Calculated properties

| crystal | space group | system | theory | remark | result |
|---|---|---|---|---|---|
| HfNb3Ti2C6 | C2/m | (100) surface, 19.9 Å film | PBEsol | - | average nearest-neighbor distance ⟨dNN⟩ 2.155 Å; film thickness measured between the outermost atomic centers 17.83 Å; min. internuclear distance 2.063 Å |
| HfZrSi2SeS | Imm2, No. 44 | - | PET-OMAD-S (machine-learned potential) | - | isotropic aggregate VS 3.320 km/s; θD from elastic constants 425.4 K |
| Ca2PbO4 (calcium plumbate) | Pbam, No. 55 | (010) facet, 14.6 Å film | PBE | doubtful: it includes the strain energy of another functional's geometry | specific surface energy 1.15 J/m² |
| L12 TiCo3 (111) | - | 8.2 Å film | r2SCAN | doubtful | workfunction 4.98 eV |
| LiNbO3-type lithium tantalate | - | Mg_{Li} center, 1 in 8 | PET-OMat-S (machine-learned potential) | - | substitution energy E_sub -0.55 eV |
| PtNiAl2 | I4/mmm | Au substituting for Pt, 1 in 8 | AM05 | - | N(E) within ~0.4 eV of EF 0.391 states/eV per atom |
| CaPbB4C4 | I422, No. 97 | - | PBEsol | - | heat of formation 0.05 eV/atom |
| pyrite copper disulfide (001) | - | 5.7 Å film | PBEsol | - | N(E) within ~0.2 eV of EF 0.836 states/eV per atom |
| In2O3 (indium oxide) | P3_121, No. 152 | (0001) facet, 7.4 Å film | PBEsol | - | specific surface energy 1.30 J/m² |
| Zn2PI | R3m, No. 160 | Si_{P} center, 1 in 7 | PBEsol | - | lattice parameter a 4.030 Å; lattice constant c 21.57 Å; average distance from the impurity site to the 4 nearest atoms 2.352 Å; per-atom volume change ΔV/V0 0.815 % |
| Ge3BrI5 | P3m1, No. 156 | In_{Ge} center (site 2 of 3), 8.33% In | r2SCAN | doubtful: the moment doesn't fit the electron count, so bands are partly filled on this k-mesh | total spin moment per cell 0.778 μB; highest spin moment of any atom 0.244 μB |
| Ge10SiCP12 | - | sheet | PBEsol | - | electron affinity χ 4.51 eV |
| YPtGa3 | I-4m2 | - | r2SCAN+D3(BJ)-ATM | - | N(E) within ~0.4 eV of EF 0.364 states/eV per atom |
| zinc-blende silicon carbide | - | In_{Si} center, 1 in 27 | MS2 | - | total spin moment per cell 0.999 μB; highest spin moment of any atom 0.054 μB |
| RhGe | - | (001) film, about 10 Å thick, with Sb for the outermost Ge | rSCAN | - | workfunction 4.81 eV |
| WMoSe4 | C2/m | - | LDA | doubtful: it includes the strain energy of another functional's geometry | heat of formation -0.61 eV/atom |
| HfPtS4 | - | sheet | PBEsol | - | lattice parameter a 3.572 Å; unit cell dimension b 5.864 Å; average nearest-neighbor distance ⟨dNN⟩ 2.430 Å; vertical height h between the lowest and highest atoms 2.958 Å; average distance from Pt to its 6 nearest neighbors 2.409 Å |
| GaAl | R-3m, No. 166 | - | r2SCAN | doubtful | N(E) within ~0.4 eV of EF 0.353 states/eV per atom |
| Sc2Y3AlN6 | P2/m, No. 10 | neutral Va_{Y} center (site 1 of 2), 24-atom cell | LDA | doubtful | total spin moment per cell 0.057 μB; highest spin moment of any atom 0.026 μB |
| AuTlI4 | P21/c | sheet, 1 layer | HSE06@PBE | - | IP 6.45 eV |
| β-silicon nitride (0001) | - | 7.3 Å film | PBE | - | IP 5.77 eV |
| BaCa3F4Cl4 | I4mm, No. 107 | - | PET-MAD-S 1.6 (machine-learned potential) | - | heat of formation -3.53 eV/atom |
| monoclinic InGaO3 (100) | C2/m, No. 12 | 12.7 Å film | PBE+D3(BJ) | doubtful: it includes the strain energy of another functional's geometry | specific surface energy 0.72 J/m² |
| Sc8AlGaN10 | R-3m, No. 166 | - | SevenNet-l3i5+D3(BJ) (machine-learned potential) | - | bulk modulus 210 GPa |
| gamma-copper(I) iodide | F-43m, No. 216 | neutral Cu_{I} center, 32-atom cell, Cu-rich | PET-OMat-S (machine-learned potential) | - | E_f 2.74 eV |
| TiSiO4 (titanium orthosilicate) | Cmmm, No. 65 | (100) facet, 9.4 Å film | r2SCAN | - | IP 7.85 eV |
| Ga3AlSb2As2 | P-4m2 | Be substituting for Al, 1 in 4 | MACE-MPA-0 (machine-learned potential) | - | substitution energy E_sub 0.50 eV |
| Cs3AgCl4 | Pm-3m | - | MACE-MPA-0 (machine-learned potential) | - | bulk modulus 12 GPa |
| Sc2Ge2Te5 | P-3m1 | - | rVV10 | - | lattice parameter a 4.234 Å; lattice constant c 17.25 Å |
| NiAs-type nickel(II) sulfide (10-10) | - | 8.8 Å film | PET-OMat-S (machine-learned potential) | - | specific surface energy 0.44 J/m² |
| BaSrZr2O6 | I-42m, No. 121 | - | PBEsol | - | atomic volume 14.2 Å3/atom |
| Ge5SiN8 | I-4 | Sb substituting for Ge (site 2 of 2), 1 in 10 | PET-OMat-S (machine-learned potential) | - | substitution energy E_sub 2.93 eV |